HSE06-D3(BJ)//r2SCAN+rVV10 gives the reaction O-H* + SiH(NMe2)3 → O-Si(NMe2)3* + H2 (SiH(NMe2)3 = tris(dimethylamino)silane) on methylated amorphous SiO2 as a model for SiOCH, with 2.8 Si–CH3 nm⁻² and 1.4 OH nm⁻² (slab cell with a surface area of 1.45 nm²) (remark: r2SCAN+rVV10 missed its lab check on barriers; one patch of a glass that a learned potential made; the slab may have a lower form) a transition-state energy relative to the adsorbed state of 1.87 eV and a transition-state energy relative to the separated reactants of 0.95 eV.

DD-r2SCAN predicts that Mo_{Hf} in m-HfO2 (spin magnetic moments of 1 and 0 μB in charge states -3 and -4, respectively, metastable in charge state -3) (remark: one charge is never the lowest (negative U); such barriers missed their lab check, and real ones can be far lower) has a classical electron capture barrier at charge -3 from the configuration coordinate diagram of 0.10 eV and a Marcus barrier for electron capture in charge state -3 of 0.09 eV.

one-shot HSE06 on r2SCAN+rVV10 orbitals and geometries gives a free-standing (001) film of 12 cation layers cut from tetragonal (P42/nmc) Hf0.5Zr0.5O2 (indexed on a 3.6 × 3.6 × 5.2 Å cell, Hf and Zr in alternate planes, bare) (remark: not checked against measurements; the k-mesh can miss a band edge) an ionisation energy (mean of both faces) of 8.39 eV, a mean electron affinity of the two faces of 3.09 eV and a calculated Eg (counting any surface states) of 5.30 eV.

r2SCAN with semicore states predicts that an O atom (bonded to 2 In and 1 Ga at 1.90 to 2.12 Å) in amorphous InGaZnO4 (defect-free, quenched sample 4) (remark: such values missed their lab check; a learned potential made the glass) has a C_Q(¹⁷O) of 5.27 MHz.

rev-vdW-DF2 predicts that the Cp_ad → CHCHCHCHCH_ad reaction on the (0001) face of Ru (remark: this method missed its lab check) has an activation barrier relative to the adsorbed reactant of 0.89 eV.

DFT-r2SCAN predicts that Si substituting for Co at the Σ3 (112)[1-10] symmetric tilt boundary in fluorite CoSi2 (substituting on the most compressed Co site, one antisite atom per 1.04 nm²) (remark: not checked against measurements) has a bulk-to-segregation-site energy difference for the solute, substitutional in bulk CoSi2 as reference (negative = exothermic segregation) of 0.56 eV.

harmonic transition-state theory on r2SCAN+rVV10//rev-vdW-DF2 gives acac(ads) + HCOOH(ads) → Hacac(ads) + HCOO(ads) on Mo(110) (Hacac: acetylacetone (enol), acac: acetylacetonate) (remark: the same calculation in rev-vdW-DF2 missed its lab check on barriers) a log10 of the forward rate constant in s⁻¹ at 200 °C, per site at unit coverages of 8.2, a log10 of the forward rate constant in s⁻¹ at 300 °C, per site at unit coverages of 9.0, a log10 of the forward rate constant in s⁻¹ at 400 °C, per site at unit coverages of 9.5 and a log10 kb (s⁻¹ per site, unit coverages) at 300 °C of 9.8.

DFT-r2SCAN predicts that defect complex of an oxygen vacancy and an added fluorine atom near the a-Al2O3/a-InGaZn4O7 heterointerface (a-InGaZn4O7 side of interface 1, d = 2.2 Å) (remark: one site in one model; a lower structure may be missing; not checked against measurements) has an energy gain on capture of a free F atom (positive if bound), Fermi level at the a-InGaZn4O7 valence band maximum of 5.00 eV and an E_bind of F (isolated-atom reference, positive = stable against loss of the atom), EF at mid-gap of amorphous InGaZn4O7 of 5.66 eV.

PBE0-D3(BJ)//ωB97X-D3(BJ) gives the gas-phase abstraction SiF4 + CH3 → SiF3 + CH3F a molar reaction enthalpy ΔrH at T = 298 K of 204.2 kJ mol⁻¹.

HSE06 on r2SCAN geometries gives an O atom (bonded to 3 In; 3.09 Å from the defect) at interstitial H (charge +1; as a hydroxyl; nearest metals Zn at 2.4 Å, In at 2.6 Å, Ga at 2.6 Å, In at 2.7 Å and In at 2.8 Å) in amorphous In-Ga-Zn oxide (In:Ga:Zn = 10:1:1) (remark: such values missed their lab check; a learned potential made the glass) a C_Q(¹⁷O) of 4.04 MHz.

PBEsol ΔSCF on r2SCAN+rVV10 geometries gives a surface Ni atom (bonded to 4 Si, and to Cl of the adsorbate; 0.2 Å above the adsorbate-free surface's top heavy atom) beside reacted SiHCl3 (split into Cl2HSi (on Ni and Si) and Cl (on Si)) on clean NiSi(010) (Pnma setting, b the shortest axis) (surface coverage 0.89 nm⁻²) (remark: its lab check passed, but had no case like this; the thin slab distorts; the surface is metastable, as it has a lower form; its calibration, in a metal, may not carry over; other products may be lower) a Ni 2p3/2 core-level binding energy relative to EF (calibrated against one experimental peak) of 852.79 eV.

DFT-HSE06 predicts that Ag_{Si} in diamond cubic Si in Fd-3m, #227 (charge -1, spin 1, about C3v symmetry, nucleus: Si with 4 Si at 2.36 Å, 7.69 Å from the atom with the most spin, mean of 6 alike) (remark: the ground state is unsure; the isotropic part lacks core polarization) has a ²⁹Si HFC Axx (principal value of smallest magnitude) of -3.44 MHz, a median-magnitude eigenvalue of A(²⁹Si) of -3.56 MHz and a ²⁹Si principal hyperfine coupling constant of largest magnitude of -6.33 MHz.

DFT-r2SCAN gives a Zn atom (bonded to 4 O; 3.03 Å from the defect) at an O vacancy (charge +2; the missing O was bonded to 2 Ga and 2 Zn; nearest metals Ga at 1.8 Å, Zn at 2.3 Å, Zn at 2.6 Å, Ga at 2.6 Å and Zn at 3.0 Å) in a-GaZnO (Ga:Zn = 2:1) (remark: not checked against measurements; a learned potential made the glass; includes a lasting rearrangement of the glass; without the cell's charged background, about 0.2 eV higher per unit of positive charge; with the core hole its sign may differ) a ΔEB(Zn 1s, initial state) with respect to the pristine-film Zn average of 0.94 eV and a Zn 1s binding energy shift in the initial-state approximation, relative to the same atom without the defect of 0.95 eV.

r2SCAN on r2SCAN+rVV10 geometries gives the reaction Si-C + H2 → Si-H + H-C of one molecule with one Si-C bond in Si40C44H60 model of a-SiC:H at 42 at% H (one representative bond, d(Si–C) = 1.88 Å, attacked Si bound to 1 H + 3 C, leaving C to 2 H + 2 Si, angles to the bond at C = 108°, 111°, 112°) (remark: the same calculation in r2SCAN+rVV10 missed its lab check on reaction energies; the glass is a bond-switching model) an E(product) − E(empty glass) − E(free molecule) of 0.33 eV.

ωB97M-V/SMD//B3LYP-D4 predicts that the second activated complex formed as HF acts with H3O⁺ to break the Si–O bond of Si(OSiH3)2(OH)-OH (a cluster mimicking SiO2) in aqueous solution (3 further explicit waters, etchant at 1 mol/L, its parts already together, associative path; at this point: H transfer) has a Si-O Wiberg bond order (bond to the leaving group) of 0.73, an IAO charge on the central Si atom of 1.92 e and a charge of the departing O atom in the intrinsic atomic orbital basis of -0.91 e.

rev-vdW-DF2 gives IrO[MeC(NMe)2] on the Ir(111) surface (Me-amd: N,N'-dimethylacetamidinate) a net charge of the adsorbed species by Bader analysis of -0.10 e, a change in work function due to adsorption of one adsorbate per 1.03 nm² of -1.46 eV and a highest unscaled harmonic adsorbate frequency ω_max of 3063 1/cm.

r2SCAN + Boltzmann transport with a constant mean free path predicts that Pt2LaB in P6222, #180 (relaxed using the r2SCAN functional) (remark: not checked against measurements) has an orbital magnetoresistance with the field perpendicular to the current (three-axis average, field × mean free path = 100 T nm) of 1.4 %, an orbital magnetoresistance with the field perpendicular to the current (three-axis average, field × mean free path = 1000 T nm) of 47 %, a longitudinal orbital MR ratio [ρ(B) − ρ(0)]/ρ(0) at Bℓ = 100 T nm, three-axis mean of 0.41 % and a longitudinal orbital MR ratio [ρ(B) − ρ(0)]/ρ(0) at Bℓ = 1000 T nm, three-axis mean of 8.8 %.

r2SCAN+rVV10 predicts that a 5-layer stack of WS2 in AbA BcB CaC BcB CbC stacking (bottom-up stacking notation, uppercase anions) (remark: not checked against measurements) has a CBM at 0.53 of Γ→K vs. vacuum (top surface) of -4.054 eV, a contribution of layer 1 from the bottom to the conduction band minimum of 12 %, a contribution of layer 2 from the bottom to the conduction band minimum of 22 %, a contribution of layer 3 from the bottom to the conduction band minimum of 22 %, a contribution of layer 4 from the bottom to the conduction band minimum of 29 % and a contribution of layer 5 from the bottom to the conduction band minimum of 14 %.